Simulation summary

At the ωB97M-V//ωB97X-D3(BJ) level, the NH3⁺ + In + 2e⁻ fragmentation channel of gas-phase In(NH3) under electron ionization (remark: not checked against measurements) shows an Eth (thermochemical, 0 K) of 10.36 eV.
At the r2SCAN-D4//ωB97X-D3(BJ) level, the gas-phase dissociative ionization e⁻ + Sn(CH2Ph)Cl3 → SnCl3⁺ + CH2Ph + 2 e⁻ (remark: not checked against measurements) shows an Eth (thermochemical, 0 K) of 10.87 eV.
According to B2GP-PLYP-D3(BJ)//ωB97X-D3(BJ), the electron-attachment-induced fragmentation of vapor-phase FeBr2(CO)4 into FeBr(CO)4⁻ and neutral Br (remark: not checked against measurements; the double hybrid and the other functionals disagree) has an Eth (thermochemical, 0 K) of -2.59 eV.
According to r2SCAN-D4//ωB97X-D3(BJ), the gas-phase dissociative ionization e⁻ + SiMe3(NC4H8) → SiMe3⁺ + NC4H8 + 2 e⁻ (ligand: pyrrolidino) (remark: not checked against measurements) has an Eth (thermochemical, 0 K) of 9.96 eV.
At the ωB97M-V//ωB97X-D3(BJ) level, the gas-phase dissociative ionization e⁻ + GeHMeCl → GeHCl⁺ + CH3 + 2 e⁻ (remark: not checked against measurements) shows an Eth (thermochemical, 0 K) of 11.08 eV.
At the CCSD(T)//ωB97X-D3(BJ) level, O⁻ production by DEA to gas-phase NbO2(OH) with NbO(OH) as the neutral fragment (remark: not checked against measurements; some of this molecule's thresholds have a large triples correction) shows an Eth (thermochemical, 0 K) of 5.50 eV.
According to B2GP-PLYP-D3(BJ)//ωB97X-D3(BJ), the gas-phase dissociative electron attachment e⁻ + SnMeI2 → SnMeI + I⁻ (remark: not checked against measurements) has an Eth (thermochemical, 0 K) of -1.47 eV.
At the CCSD(T)//ωB97X-D3(BJ) level, the gas-phase dissociative electron attachment e⁻ + LuCl3 → LuCl2 + Cl⁻ (remark: not checked against measurements) shows an Eth (thermochemical, 0 K) of 1.63 eV.
At the r2SCAN-D4//ωB97X-D3(BJ) level, the gas-phase ion-pair formation e⁻ + WO2(OH)(OtBu) → WO2(OH)⁻ + OtBu⁺ (rearranged) + e⁻ (remark: not checked against measurements) shows an Eth (thermochemical, 0 K) of 8.78 eV.
According to PBE0-D3(BJ)//ωB97X-D3(BJ), F⁻ production by DEA to gas-phase AsOF3 with AsOF2 as the neutral fragment (remark: not checked against measurements) has an Eth (thermochemical, 0 K) of 0.92 eV.
According to ωB97M-V//ωB97X-D3(BJ), the gas-phase dissociative ionization e⁻ + WCl5(NHMe2) → WCl5 + HNMe2⁺ + 2 e⁻ (remark: not checked against measurements) has an Eth (thermochemical, 0 K) of 9.56 eV.
At the r2SCAN-D4//ωB97X-D3(BJ) level, the gas-phase dissociative ionization e⁻ + SnMe(OH)2 → Sn(OH)2⁺ + CH3 + 2 e⁻ (remark: not checked against measurements) shows an Eth (thermochemical, 0 K) of 10.01 eV.
At the r2SCAN-D4//ωB97X-D3(BJ) level, the gas-phase dissociative electron attachment e⁻ + GaEtCl2 → GaCl2 + C2H5⁻ (remark: not checked against measurements) shows an Eth (thermochemical, 0 K) of 3.21 eV.
According to ωB97M-V//ωB97X-D3(BJ), the gas-phase EI fragmentation pathway RuO3F + e⁻ → RuO2F + O⁺ + 2e⁻ (remark: not checked against measurements) has an Eth (thermochemical, 0 K) of 16.65 eV.
According to r2SCAN-D4//ωB97X-D3(BJ), the gas-phase dissociative ionization e⁻ + SiCl3(NHtBu) → SiCl3 + NHtBu⁺ (rearranged) + 2 e⁻ (remark: not checked against measurements) has an Eth (thermochemical, 0 K) of 9.16 eV.
According to r2SCAN-D4//ωB97X-D3(BJ), the gas-phase dissociative electron attachment e⁻ + Sn(OMe)4 → Sn(OMe)3⁻ + OCH3 (remark: not checked against measurements) has an Eth (thermochemical, 0 K) of -0.18 eV.